Simulation summary

w-aluminum nitride, Al vacancy (V_{Al}), total magnetic moment 1 μB for q = -2 and 0 μB for q = -3, metastable configuration at q = -2
functional: DD-r²SCAN
remark: such values missed their lab check
lattice relaxation energy in charge state -2, starting from the relaxed structure of charge state -3: 0.82 eV
mean number of phonons emitted (Huang–Rhys factor) on relaxing in charge state -2 from the charge -3 geometry: 13
effective harmonic phonon energy of the q = -2 potential energy curve in the -2/-3 configuration coordinate diagram: 55 meV
lattice relaxation energy in charge state -3, starting from the relaxed structure of charge state -2: 0.89 eV
mean number of phonons emitted (Huang–Rhys factor) on relaxing in charge state -3 from the charge -2 geometry: 13
effective harmonic phonon energy of the q = -3 potential energy curve in the -2/-3 configuration coordinate diagram: 59 meV